First-principles data

DD-r2SCAN predicts that Rh_{Mg} in rocksalt magnesia (net spin 1 μB at charge 0 and 2 μB at charge -1) (remark: such values missed their lab check) has an E(q = 0, Req of q = -1) − E(q = 0, Req of q = 0) of 1.61 eV, a mean number of phonons emitted (Huang–Rhys factor) on relaxing in charge state 0 from the charge -1 geometry of 23, an effective mode energy in charge state 0, one-dimensional 0/-1 configuration coordinate of 65 meV, an E(q = -1, Req of q = 0) − E(q = -1, Req of q = -1) of 1.75 eV, a mean number of phonons emitted (Huang–Rhys factor) on relaxing in charge state -1 from the charge 0 geometry of 25 and an effective mode energy in charge state -1, one-dimensional 0/-1 configuration coordinate of 65 meV.

HSE06-D3//r2SCAN+rVV10 predicts that Si₂Cl₆/Si(111):Cl, with each top-layer Si bonded to a single Cl (coverage 0.87 per nm², intact) (remark: not checked against measurements) has an electronic adsorption energy ΔE_ads, exothermic negative of -0.45 eV.